{"compound": "dissociation of gas-phase InH(OH2) on electron capture into neutral H and a loose fragment complex of overall formula In(OH2)⁻", "method": "PBE0-D3(BJ)//ωB97X-D3(BJ)", "remark": "not checked against measurements", "thermochemical threshold Eth(0 K) [eV]": 1.90}
{"compound": "dissociative ionization of gas-phase SiHF by electron impact to give SiF⁺ + H + 2e⁻", "method": "ωB97M-V//ωB97X-D3(BJ)", "remark": "not checked against measurements", "thermochemical threshold Eth(0 K) [eV]": 10.34}
{"compound": "gas-phase ion-pair formation e⁻ + V(OiPr) → V⁺ + OiPr⁻ + e⁻", "method": "PBE0-D3(BJ)//ωB97X-D3(BJ)", "remark": "not checked against measurements", "thermochemical threshold Eth(0 K) [eV]": 8.94}
{"compound": "InBr + Cl⁻ channel of DEA to gaseous InClBr", "method": "ωB97M-V//ωB97X-D3(BJ)", "remark": "not checked against measurements", "thermochemical threshold Eth(0 K) [eV]": -1.65}
{"compound": "gas-phase dissociative electron attachment e⁻ + IMe → C4H5N2⁻ (SMILES C[N+]1=[C-][N]C=C1) + CH3", "system": "parent molecule: 1,3-dimethylimidazol-2-ylidene", "method": "r2SCAN-D4//ωB97X-D3(BJ)", "remark": "not checked against measurements", "thermochemical threshold Eth(0 K) [eV]": 1.29}
{"compound": "ionizing collision of an electron with a free ZrCl3(NH2) molecule producing ZrCl2(NH2) + Cl⁺ + 2e", "method": "r2SCAN-D4//ωB97X-D3(BJ)", "remark": "not checked against measurements", "thermochemical threshold Eth(0 K) [eV]": 18.01}
{"compound": "gas-phase dissociative ionization e⁻ + NHMe → CH3⁺ + NH + 2 e⁻", "system": "parent molecule: methylaminyl radical", "method": "PBE0-D3(BJ)//ωB97X-D3(BJ)", "remark": "not checked against measurements", "thermochemical threshold Eth(0 K) [eV]": 13.35}
{"compound": "electron-induced dipolar dissociation of gaseous RuH2F2 into H⁻ and RuHF2⁺", "method": "CCSD(T)//ωB97X-D3(BJ)", "remark": "not checked against measurements", "thermochemical threshold Eth(0 K) [eV]": 12.34}